Calculated properties

With r2SCAN meta-GGA, we obtain for ordered CaS0.5Se0.5 in P4/mmm an average volume per atom of 24.6 Å³/atom. Calculations on AgHg2TlSe2S2 in Cm with r2SCAN+SOC yield an average volume per atom of 27.3 Å³/atom.